Relaxed structures from a DFT study of interstitial H in amorphous In-Sb oxide (In:Sb = 5:1)

They can include metastable forms and reference structures, such as a clean host or a free molecule. Learned potentials proposed many of the starting structures, and made any amorphous part.

A periodic cell (HIn50O100Sb10, charge -1), relaxed in r2SCAN:
161
Lattice="12.8033 0 0 0 12.8033 0 0 0 12.8033" pbc="T T T"
In 7.163 10.853 0.02
In 0.179 2.997 0.269
O 4.339 4.613 0.344
O 9.166 9.778 0.394
O 11.961 10.931 0.567
O 4.381 7.173 0.741
Sb 1.161 11.054 0.867
In 3.682 2.709 0.97
O 7.617 12.566 1.074
O 1.788 1.998 1.16
O 3.175 11.522 1.221
O 8.296 2.61 1.327
In 2.17 7.925 1.388
O 5.658 2.279 1.458
In 11.829 5.879 1.492
O 0.046 7.677 1.473
O 7.92 7.686 1.542
O 5.715 10.316 1.502
O 11.771 2.002 1.647
O 0.763 4.656 1.599
O 10.141 4.759 1.617
O 6.846 5.039 1.608
In 5.902 8.259 1.719
In 11.294 12.719 1.736
O 0.575 12.445 2.132
In 4.517 5.505 2.305
In 9.416 9.204 2.384
O 1.153 9.851 2.383
In 10.064 2.833 2.518
O 3.634 8.954 2.545
Sb 6.967 3.261 2.604
In 8.733 6.08 2.626
O 10.421 7.466 2.711
Sb 4.318 10.803 2.773
O 9.775 0.473 3.034
O 3.08 3.893 2.952
O 2.609 6.463 2.974
In 1.2 1.499 3.118
In 7.439 12.645 3.1
O 8.179 10.506 3.255
Sb 1.384 4.923 3.431
O 5.239 12.422 3.394
O 5.405 6.996 3.489
O 8.37 4.26 3.649
O 5.581 4.162 3.661
O 12.476 5.886 3.703
In 12.242 8.067 3.69
O 7.287 1.829 3.847
O 0.458 3.261 3.934
O 11.487 10.136 3.856
In 0.677 11.089 4.022
O 2.902 11.257 4.13
O 5.362 9.763 4.196
O 2.96 1.446 4.337
O 0.167 0.33 4.505
O 8.14 7.177 4.52
In 3.528 7.96 4.468
O 10.439 2.787 4.642
In 4.183 3.038 4.644
O 1.273 8.119 4.786
In 9.702 0.674 5.082
In 7.203 10.216 5.063
O 7.761 12.247 5.241
In 4.032 12.73 5.232
H 3.237 10.235 5.331
O 1.712 5.089 5.386
In 6.278 6.293 5.369
In 12.086 3.76 5.585
O 10.945 8.092 5.551
In 8.604 3.57 5.679
O 3.303 9.507 6.011
In 11.012 10.214 6.003
O 4.464 7.036 6.14
O 0.304 10.897 6.131
O 5.293 1.85 6.196
O 6.722 4.374 6.164
O 9.614 5.45 6.179
Sb 9.204 7.45 6.178
O 4.028 4.237 6.345
O 10.865 12.346 6.322
In 0.924 6.84 6.416
O 8.73 9.421 6.387
In 0.54 0.348 6.496
O 8.651 1.696 6.518
O 5.261 11.794 6.655
O 0.617 2.549 6.82
O 12.244 5.477 6.878
O 2.506 12.429 6.874
In 6.943 0.528 6.985
O 7.504 7.058 7.07
O 10.834 3.452 7.421
In 2.162 3.9 7.357
Sb 5.311 9.719 7.405
In 1.793 10.188 7.39
Sb 5.481 3.465 7.476
O 0.644 8.452 7.676
Sb 10.569 5.319 7.963
O 10.205 7.265 8.002
O 2.089 5.901 8.114
In 4.043 6.536 8.206
O 10.643 10.227 8.209
O 6.979 2.62 8.297
O 8.383 12.048 8.267
O 12.587 0.448 8.438
O 3.829 2.825 8.442
In 3.906 12.49 8.428
In 10.434 12.503 8.364
O 3.701 10.267 8.464
O 5.586 5.139 8.563
O 5.439 7.989 8.667
O 5.723 0.455 8.846
In 12.227 2.562 8.771
In 8.567 9.856 8.861
O 8.87 4.871 8.974
In 7.298 6.402 9.096
In 12.033 8.876 9.119
O 6.387 10.321 9.066
O 10.282 1.728 9.289
O 1.18 3.457 9.416
O 0.936 10.478 9.469
O 11.559 5.189 9.636
O 2.618 0.411 9.92
In 8.257 2.961 9.872
O 8.149 8.107 9.956
In 7.094 12.297 10.006
In 3.013 2.587 10.311
In 0.588 12.485 10.258
In 0.894 5.487 10.405
O 11.14 12.284 10.431
O 0.488 7.62 10.458
O 3.567 7.602 10.474
In 5.408 8.951 10.571
In 2.211 9.213 10.627
O 2.929 4.765 10.769
O 8.411 0.985 10.921
O 11.118 9.272 10.949
O 8.415 10.876 10.888
Sb 10.436 1.271 11.216
O 5.62 6.177 11.205
O 3.905 10.338 11.2
O 12.379 1.729 11.279
O 6.769 3.052 11.406
O 9.814 3.115 11.503
In 10.391 5.126 11.498
O 8.374 5.825 11.564
O 5.916 12.406 11.808
Sb 3.79 6.14 11.895
In 10.33 10.954 11.887
In 3.734 12.328 11.911
O 3.829 1.679 11.972
O 12.436 4.742 12.062
In 8.591 7.9 12.104
O 1.517 12.117 12.094
In 12.317 8.234 12.293
O 6.609 8.864 12.253
In 6.712 4.833 12.362
O 2.032 6.584 12.533
O 10.644 6.964 12.539
O 1.418 9.375 12.595
In 7.061 1.396 12.707
O 10.182 0.19 12.786

A periodic cell (HIn50O100Sb10, charge -1), relaxed in HSE06:
161
Lattice="12.8033 0 0 0 12.8033 0 0 0 12.8033" pbc="T T T"
In 0.176 3.038 0.292
O 9.149 9.727 0.349
O 4.283 4.595 0.38
O 11.965 11.002 0.586
O 4.427 7.124 0.783
Sb 1.16 11.09 0.882
In 3.704 2.677 0.953
O 7.626 12.511 1.052
O 1.79 2.068 1.184
O 3.187 11.513 1.221
O 8.316 2.562 1.338
O 5.676 2.247 1.401
In 2.119 7.96 1.441
O 7.862 7.649 1.546
O 12.802 7.713 1.507
O 5.702 10.264 1.469
O 11.745 2.034 1.62
O 0.684 4.695 1.633
O 6.88 4.984 1.581
In 11.77 5.925 1.562
O 10.126 4.761 1.671
In 11.311 12.764 1.712
In 5.865 8.233 1.804
O 0.592 12.488 2.136
In 4.452 5.489 2.314
In 9.289 9.126 2.322
O 1.173 9.896 2.386
In 10.06 2.83 2.539
Sb 6.957 3.222 2.568
In 8.69 6.043 2.632
O 3.626 8.941 2.566
O 10.376 7.472 2.731
Sb 4.335 10.784 2.758
O 9.813 0.473 3.048
O 3.024 3.935 3.009
O 2.561 6.481 2.993
In 1.235 1.528 3.135
In 7.471 12.626 3.076
O 8.225 10.493 3.283
O 5.274 12.379 3.361
Sb 1.344 4.944 3.452
O 5.377 6.944 3.499
O 5.546 4.103 3.579
O 8.331 4.224 3.642
O 12.454 5.921 3.732
In 12.2 8.084 3.738
O 7.255 1.793 3.801
O 0.435 3.272 3.944
O 11.626 10.142 3.973
O 5.414 9.732 4.14
In 0.734 11.114 4.051
O 2.95 11.239 4.131
O 3.048 1.444 4.237
O 0.258 0.34 4.534
O 8.122 7.146 4.529
In 3.479 7.941 4.474
O 10.429 2.789 4.656
In 4.177 3.063 4.655
O 1.252 8.106 4.821
In 9.705 0.659 5.093
In 7.205 10.237 5.072
O 7.789 12.249 5.217
In 4.073 12.738 5.185
H 3.264 10.227 5.34
O 1.673 5.093 5.401
In 6.263 6.291 5.361
In 12.075 3.746 5.603
O 10.869 8.118 5.556
In 8.571 3.571 5.657
O 3.317 9.495 6.009
O 6.678 4.363 6.121
O 4.439 7.002 6.09
In 11.107 10.209 6.051
O 5.294 1.882 6.213
O 9.573 5.426 6.191
Sb 9.159 7.44 6.191
O 0.385 10.949 6.197
O 10.858 12.324 6.329
O 4.009 4.23 6.362
In 0.9 6.834 6.437
O 8.645 9.383 6.45
In 0.618 0.364 6.518
O 8.625 1.706 6.485
O 5.314 11.824 6.592
O 0.631 2.557 6.822
O 2.594 12.549 6.823
O 12.2 5.495 6.851
In 6.949 0.525 6.956
O 7.454 7.021 7.06
In 2.156 3.91 7.365
Sb 5.311 9.755 7.407
In 1.83 10.157 7.416
Sb 5.482 3.472 7.474
O 10.868 3.456 7.454
O 0.617 8.467 7.675
Sb 10.555 5.316 7.953
O 10.121 7.23 7.977
O 2.1 5.91 8.105
In 4.057 6.515 8.112
O 10.669 10.203 8.213
O 6.978 2.663 8.305
O 8.409 12.031 8.256
O 12.623 0.434 8.438
O 3.715 10.383 8.416
In 10.458 12.472 8.371
In 3.928 12.569 8.395
O 3.846 2.872 8.473
O 5.603 5.167 8.528
O 5.292 8.06 8.631
O 5.771 0.44 8.812
In 12.246 2.528 8.764
In 8.558 9.841 8.812
O 8.881 4.84 8.973
In 7.348 6.36 9.067
O 6.391 10.312 9.058
In 12.102 8.949 9.178
O 10.316 1.687 9.273
O 1.172 3.468 9.396
O 0.976 10.466 9.5
O 11.543 5.276 9.62
O 2.618 0.437 9.891
In 8.258 2.942 9.878
O 8.134 8.088 9.906
In 7.125 12.283 9.986
In 2.989 2.613 10.313
In 0.612 12.49 10.266
In 0.869 5.482 10.391
O 11.168 12.27 10.432
O 0.515 7.619 10.484
O 3.584 7.642 10.599
In 5.377 8.963 10.552
In 2.214 9.214 10.713
O 2.866 4.785 10.833
O 8.438 0.978 10.897
O 8.44 10.864 10.863
O 11.169 9.286 10.989
Sb 10.463 1.265 11.193
O 5.569 6.097 11.217
O 3.901 10.372 11.174
O 12.388 1.722 11.277
O 6.815 3.035 11.431
O 9.844 3.111 11.448
In 10.405 5.127 11.476
O 8.377 5.824 11.546
O 5.933 12.405 11.78
Sb 3.771 6.144 11.949
In 10.332 10.955 11.896
In 3.745 12.334 11.897
O 3.787 1.672 11.952
O 12.447 4.718 12.014
In 8.555 7.891 12.048
O 1.537 12.12 12.098
O 6.612 8.862 12.186
In 6.718 4.826 12.35
In 12.324 8.191 12.307
O 10.645 6.939 12.543
O 2.045 6.629 12.62
O 1.381 9.402 12.629
In 7.114 1.364 12.699
O 10.19 0.2 12.76
In 7.136 10.826 12.783

A periodic cell (In50O100Sb10), relaxed in r2SCAN:
160
Lattice="12.8033 0 0 0 12.8033 0 0 0 12.8033" pbc="T T T"
In 7.123 10.874 0.006
In 0.139 3.034 0.274
O 4.328 4.609 0.289
O 9.118 9.817 0.426
O 11.979 10.879 0.502
O 4.3 7.191 0.643
Sb 1.18 11.038 0.868
In 3.699 2.679 0.989
O 1.769 2.059 1.096
O 7.606 12.577 1.067
O 3.195 11.522 1.218
In 2.184 7.876 1.316
O 8.307 2.601 1.381
O 0.058 7.7 1.443
O 5.668 2.284 1.482
In 11.759 5.949 1.535
O 7.948 7.63 1.493
O 5.748 10.303 1.531
O 0.663 4.704 1.62
O 6.863 5.005 1.587
In 5.897 8.225 1.61
O 11.792 1.981 1.657
O 10.136 4.749 1.735
In 11.317 12.687 1.72
O 0.589 12.46 2.087
In 4.442 5.522 2.257
In 9.248 9.146 2.41
O 1.141 9.861 2.395
In 10.081 2.789 2.526
O 3.614 8.943 2.469
Sb 6.957 3.28 2.636
In 8.739 6.083 2.657
O 10.449 7.537 2.709
Sb 4.321 10.753 2.77
O 3.035 3.95 2.932
O 2.574 6.511 2.945
O 9.811 0.445 3.043
In 1.178 1.567 3.057
In 7.519 12.669 3.098
O 5.494 6.97 3.272
O 8.139 10.511 3.334
Sb 1.361 4.997 3.426
O 5.36 12.284 3.472
In 12.345 8.219 3.576
O 5.529 4.197 3.677
O 8.251 4.347 3.748
O 12.514 6.054 3.748
O 3.124 1.411 3.945
O 7.293 1.847 3.872
O 0.445 3.326 3.943
O 11.727 10.188 4.038
In 0.823 11.171 4.051
O 2.961 11.218 4.14
O 5.267 9.611 4.209
O 0.202 0.402 4.475
O 8.077 7.192 4.492
In 3.59 8.173 4.505
O 10.427 2.798 4.635
In 4.105 3.047 4.629
O 1.384 8.289 4.831
In 9.786 0.633 5.104
In 6.311 6.066 5.098
In 7.055 10.304 5.103
In 4.084 12.746 5.131
O 7.823 12.302 5.244
O 1.692 5.148 5.383
O 10.617 8.254 5.514
In 12.049 3.816 5.58
In 8.622 3.558 5.715
O 4.485 6.773 5.766
O 6.654 4.203 6.147
O 5.243 1.719 6.194
O 9.586 5.473 6.176
Sb 9 7.482 6.224
In 11.33 10.14 6.156
O 0.531 11.101 6.209
In 0.88 6.934 6.343
O 10.928 12.284 6.338
O 3.917 4.085 6.432
O 5.524 11.233 6.417
In 0.584 0.46 6.477
O 8.77 1.695 6.57
O 8.217 9.32 6.613
O 2.673 0.172 6.654
O 3.406 9.129 6.674
O 0.578 2.622 6.822
In 7.048 0.553 6.949
O 12.222 5.555 6.865
O 7.355 6.8 7.034
O 10.846 3.505 7.443
In 2.019 4.061 7.371
O 0.142 8.632 7.409
Sb 5.447 3.404 7.508
In 1.704 10.095 7.505
Sb 4.848 10.011 7.74
In 4.096 6.597 7.778
Sb 10.544 5.373 7.947
O 2.102 6.108 7.99
O 10.021 7.285 8.052
O 10.535 10.217 8.226
O 6.924 2.533 8.348
O 8.35 12.061 8.282
In 3.724 0.42 8.372
O 12.581 0.463 8.423
In 10.411 12.482 8.35
O 5.492 5.143 8.512
O 5.193 8.215 8.458
O 5.71 0.201 8.569
O 3.901 2.646 8.573
O 3.401 10.966 8.56
In 12.216 2.561 8.777
In 8.408 9.844 8.764
O 8.86 4.799 8.955
In 7.306 6.266 9.094
O 6.233 10.354 9.122
In 11.878 8.84 9.181
O 10.265 1.723 9.289
O 1.12 3.609 9.375
O 0.825 10.394 9.532
O 11.514 5.361 9.632
O 2.398 0.652 9.936
In 8.278 2.919 9.864
O 7.787 8.13 9.932
In 7.03 12.319 9.981
In 0.532 12.485 10.269
In 2.905 2.698 10.427
O 11.11 12.261 10.425
In 0.858 5.583 10.509
O 0.437 7.702 10.456
O 3.609 7.662 10.513
In 5.524 8.776 10.593
O 2.938 4.806 10.659
In 2.246 9.267 10.692
O 8.401 0.963 10.928
O 8.32 10.843 10.863
O 10.871 9.163 10.989
Sb 10.429 1.266 11.216
O 5.65 6.203 11.161
O 3.998 10.299 11.207
O 12.367 1.719 11.261
O 6.799 3.069 11.405
O 9.816 3.11 11.518
In 10.38 5.138 11.462
O 8.38 5.862 11.492
Sb 3.788 6.139 11.821
O 5.913 12.457 11.788
In 10.244 10.961 11.87
In 3.754 12.293 11.917
O 3.85 1.66 11.973
O 12.398 4.721 12.028
O 1.558 12.032 12.046
In 8.62 7.927 12.088
In 12.252 8.322 12.323
O 6.624 8.834 12.332
In 6.73 4.855 12.35
O 1.98 6.505 12.421
O 10.648 6.935 12.585
O 1.431 9.345 12.617
In 7.07 1.423 12.723
O 10.186 0.18 12.789
